At the PET-OMat-S (machine-learned potential) level, Cs<sub>4</sub>Cu<sub>2</sub>PSb (Amm2, no. 38) shows a bulk elastic modulus of 15 GPa.

According to PBEsol+DMFT, MnFe<sub>2</sub>PdPt<sub>2</sub> (P4mm, no. 99) (with the lattice vectors of MnFe<sub>2</sub>PdNi<sub>2</sub>) has a largest lasting magnetic moment of any d shell in the paramagnetic regime of 3.547 Bohr magnetons and a maximum equal-time d-shell moment of 3.711 Bohr magnetons.

At the r2SCAN+rVV10 level, HfPtO<sub>4</sub> (Cmmm, no. 65) (initial space group P2/m) (remark: doubtful: it includes the strain energy of another functional's geometry) shows a ΔH<sub>f</sub> of -2.28 eV atom⁻¹.

According to DFT (PBEsol), K<sub>2</sub>Ca<sub>2</sub>SbBi (P4mm, no. 99) has a stiffness matrix element C13 of 14.05 GPa, a stiffness matrix element C33 of 31.52 GPa, a stiffness matrix element C44 of 6.41 GPa, a Poisson's ratio (Hill) of 0.287, a longitudinal wave speed c<sub>L</sub> in a polycrystal of 3.003 km/s and a speed of sound (shear waves, polycrystal) of 1.641 km/s.

At the r2SCAN meta-GGA level, Ti3MoAlCo (Amm2) shows a volume per atom of 15.2 Å³/atom.

According to DFT (PBEsol), PdAu<sub>2</sub> (C2/m, no. 12) (-1.2% [010] uniaxial strain) has a volume per atom of 16.1 Å³/atom.

According to r2SCAN meta-GGA, Cs2TaOBr5 (I4mm) (remark: doubtful) has a m<sub>e</sub>* of 1.38 m0.

According to r2SCAN+D3(BJ), C<sub>8</sub>H<sub>8</sub>O<sub>2</sub>Te<sub>2</sub> (P-1, no. 2) ((001) biaxial strain, ε = +1%) has a calculated energy gap of 0.36 eV.